Computed values

Crystal	Space group	Case	Theory	Remark	Result
Ba6Zn2MnHfMo2O18	I4/mmm	-	r2SCAN meta-GGA	-	compression modulus 143 GPa
TiBrCl	R3m	-	r²SCAN+rVV10	-	mass per unit volume 3.77 g cm⁻³; energy above the lowest-energy combination of other phases 22 meV per atom; atomisation energy per atom 4.17 eV per atom
Pt$_{2}$Zn	P$\bar{3}$m1	-	r2SCAN meta-GGA	-	net spin moment 0.0 μB per atom
BeWO4	Pm-3n	(110) surface	r2SCAN meta-GGA	-	specific surface energy 0.3 J/m2
SrGa$_{4}$Se$_{7}$	Pmn2$_{1}$	-	r²SCAN+rVV10	-	formation energy per atom -1.0 eV per atom
TiV$_{5}$W$_{3}$Ag	Pmma	-	r2SCAN meta-GGA	-	G 49 GPa; elastic modulus 135 GPa
Pb$_{2}$AcIBrF$_{5}$(021)	C2	-	r²SCAN+rVV10	-	specific surface energy 0.5 J/m2
Ni$_{2}$RuRe$_{3}$O$_{11}$F	Amm2	-	PBE0	-	calculated E$_{g}$ 0.7 eV
FeReO$_{5}$(010)	Cc	-	r²SCAN+U+rVV10	-	ionization potential (IP) 7.2 eV
In$_{8}$Ga$_{3}$AlAs$_{12}$	I$\bar{4}$	temperature: 300, bands: hse06, carriers: electrons, doping: 19	strained cells' levels (r²SCAN, without spin-orbit coupling)	-	conduction-band deformation potential 7.0 eV
CdZn$_{2}$O$_{3}$	Cmc2$_{1}$	-	HSE06 hybrid DFT	-	V/N 13 Å³/atom
Heusler Au$_{2}$CuAl(111)	-	-	DFT (PBEsol)	-	work function Φ 4.8 eV
HfVO$_{3}$	R$\bar{3}$	-	r2SCAN meta-GGA	-	mass per unit volume 7.86 g cm⁻³; energy above the lowest-energy combination of other phases 86 meV per atom; atomisation energy per atom 7.01 eV per atom
Ti$_{5}$Ru$_{8}$Ge$_{3}$(100)	Pm$\bar{3}$m	-	r2SCAN meta-GGA	-	specific surface energy 2.9 J/m2
Cu4Al3	Cmcm	(001) surface	r2SCAN meta-GGA	-	work function Φ 4.7 eV
CsSc$_{21}$B$_{24}$Sb$_{6}$N$_{6}$	P$\bar{6}$2m	-	r2SCAN meta-GGA	-	net spin moment 0.0 μB per atom
LiMgSb	P6$_{3}$mc	-	r²SCAN+rVV10	-	formation energy per atom -0.6 eV per atom
BaAgZnAlTe$_{4}$	I$\bar{4}$	-	r²SCAN+rVV10	-	G 8 GPa; elastic modulus 21 GPa
Zr$_{3}$CN$_{2}$(10$\bar{1}$0)	P6$_{3}$/mmc	-	r2SCAN meta-GGA	-	work function Φ 3.1 eV
ordered Rb$_{0.5}$Li$_{0.5}$O	Pnma	-	r2SCAN meta-GGA	-	depth of the in-gap state of the self-trapped hole 2.42 eV; self-trapped hole (STH) binding energy 1.10 eV
Ta6B4C5	C2/m	no spin	r2SCAN meta-GGA	-	V/N 10 Å³/atom
Li2BaMg2Si2	R-3m	-	r²SCAN+rVV10	-	net spin moment 0.0 μB per atom
KLiPt$_{4}$Al$_{8}$	R$\bar{3}$m	compare: mixture	RPBE	-	V$_{0}$ (RPBE) 19.23 Å³/atom; RPBE formation energy -0.759 eV per atom
RuPd(001)	P4/nmm	-	the study of adsorption in the RPA (on RPBE's orbitals and structures)	-	RPA energy of atop CO relative to its most stable non-atop site 0.15 eV; RPA site energy difference for adsorbed H (atop minus most favorable other site) 0.72 eV
Mo2NiRu	I4/mmm	neutral Ni vacancy, Ni-rich	r2SCAN meta-GGA	-	formation energy 3.0 eV
Zr$_{2}$AlSi	Amm2	-	r2SCAN meta-GGA	-	G 80 GPa; elastic modulus 199 GPa
Cs$_{6}$SnO	R3m	-	r²SCAN+rVV10	the magnetic order is undecided	net spin moment 0.2 μB per atom
PtO2	Pa-3	-	r2SCAN meta-GGA	-	G 148 GPa; elastic modulus 378 GPa
Bi$_{7}$Cu$_{8}$Au(P$_{2}$Se$_{6}$)$_{8}$	C2	-	HSE06+D3	-	calculated E$_{g}$ 0.8 eV
Ag2Ga	P-62m	(10-10) surface	r2SCAN meta-GGA	-	specific surface energy 0.9 J/m2
Cs$_{2}$Mg$_{5}$B$_{4}$N$_{8}$	C2/c	-	r2SCAN meta-GGA	-	compression modulus 48 GPa
CsAg$_{2}$VSeS$_{3}$	Pna2$_{1}$	-	r²SCAN+rVV10	-	mass per unit volume 4.43 g cm⁻³; atomisation energy per atom 3.79 eV per atom